Computed values

- Nb3W6Ta2Mo in Immm, at 4.5 GPa: HISS density of states within about 0.4 eV of the Fermi level 0.524 states/eV per atom
- rhombohedral NaBrF6 in #166: HSE06 calculated smallest direct gap 4.955 eV, hole mass (harmonic mean over directions) 1.746 m_e